Computed values

DFT (r2SCAN) run on Ru4Au5 (space group I4/mmm) finished: elastic stiffness constant C33 = 312.1 GPa, elastic stiffness constant C44 = 94.28 GPa, ν (Hill average) = 0.349, longitudinal acoustic velocity (polycrystalline average) = 4.231 km/s, isotropic aggregate VS = 2.036 km/s, Debye temperature from elastic constants = 271.6 K
hybrid DFT (HSE06) run on Sc3C2 (space group P-3m1) finished: elastic stiffness constant C33 = 90.85 GPa, elastic stiffness constant C44 = 11.83 GPa, ν (Hill average) = 0.285
hybrid DFT (HSE06) run on MgSnF6 (space group P312) finished: elastic stiffness constant C33 = 114.3 GPa, elastic stiffness constant C44 = 51.82 GPa, ν (Hill average) = 0.205, longitudinal acoustic velocity (polycrystalline average) = 4.808 km/s, isotropic aggregate VS = 2.928 km/s, Debye temperature from elastic constants = 411.5 K
hybrid DFT (HSE06) run on Hf3Zr3CoSb2 (space group P-62m) finished: elastic stiffness constant C33 = 222.0 GPa, elastic stiffness constant C44 = 100.1 GPa, ν (Hill average) = 0.236, longitudinal acoustic velocity (polycrystalline average) = 4.971 km/s, isotropic aggregate VS = 2.923 km/s, Debye temperature from elastic constants = 351.4 K
DFT (r2SCAN) run on V3Co2Pt (space group P4/mmm), on the lattice of V3Rh2Pt finished: elastic stiffness constant C33 = 268.8 GPa, elastic stiffness constant C44 = 84.99 GPa, ν (Hill average) = 0.304, longitudinal acoustic velocity (polycrystalline average) = 5.151 km/s, isotropic aggregate VS = 2.731 km/s, Debye temperature from elastic constants = 380.7 K
DFT (PBEsol) run on Y5O (space group R-3m) finished: elastic stiffness constant C33 = 115.7 GPa, elastic stiffness constant C44 = 20.44 GPa, ν (Hill average) = 0.269, longitudinal acoustic velocity (polycrystalline average) = 4.375 km/s, isotropic aggregate VS = 2.458 km/s, Debye temperature from elastic constants = 277.2 K
hybrid DFT (HSE06) run on TiW6Al (space group R-3m) finished: elastic stiffness constant C33 = 455.6 GPa, elastic stiffness constant C44 = 82.55 GPa, ν (Hill average) = 0.341, longitudinal acoustic velocity (polycrystalline average) = 5.022 km/s, isotropic aggregate VS = 2.469 km/s, Debye temperature from elastic constants = 330.2 K
DFT (r2SCAN) run on K5AuBi2 (space group R-3m) finished: elastic stiffness constant C33 = 41.83 GPa, elastic stiffness constant C44 = 1.43 GPa, ν (Hill average) = 0.355